First-principles data

When K$_3$NaCu$_4$Mo$_4$N$_8$ (I$\bar{4}$m2) (at 3 GPa) is calculated with PBE, the volume change is -4.365 %.

We ran PBEsol on beta-silicon nitride (P6$_3$/m) (at 3 GPa) and found that its volume change is -1.202 %.

We ran PBE on yttrium nickel borocarbide (I4/mmm) (at 9 GPa) and found that its volume change is -4.388 %.

When Cs2LiInI6 (P4/mmm) (at 2 GPa) is calculated with PBEsol, the volume change is -9.685 %.

We ran PBE on ordered Mg$_{0.4}$Zn$_{0.6}$O (I$\bar{4}$m2) (at 3 GPa) and found that its volume change is -2.295 %.

We ran PBEsol on WMoIrO$_9$ (P4mm) (at 6 GPa) and found that its volume change is -2.479 %.

We ran LDA on Ag$_2$PbGeO$_4$ (P$\bar{3}$m1) (at 6 GPa) and found that its volume change is -5.674 %.

We ran PBE+D3(BJ) on HfSSe (P3m1) (at 1 GPa) and found that its volume change is -2.647 %.

When Ni$_2$PtCuAl$_2$ (P$\bar{4}$m2) (at 10 GPa) is calculated with PBEsol, the volume change is -6.276 %.

When Pb$_3$Ge$_{13}$ (P3m1) (at 2 GPa) is calculated with PBE, the volume change is -3.817 %.

We ran PBEsol on ordered LiCl$_{0.8}$Br$_{0.2}$ (I4/mmm) (at 12 GPa) and found that its volume change is -19.94 %.

When Nb$_3$MoCrN$_5$ (P3m1) (at 9 GPa) is calculated with PBEsol, the volume change is -2.458 %.

When AuBi$_3$ (P4/mmm) (at 3 GPa) is calculated with PBEsol, the volume change is -4.642 %.

When Nb$_2$W$_2$SSe$_7$ (P3m1) (at 4 GPa) is calculated with PBE+D3(BJ), the volume change is -6.148 %.

When GaBN$_2$ (R3m) (at 10 GPa) is calculated with r2SCAN, the volume change is -3.695 %.

When Na2Au2TeSe (P4mm) (at 0.5 GPa) is calculated with PBEsol, the volume change is -1.285 %.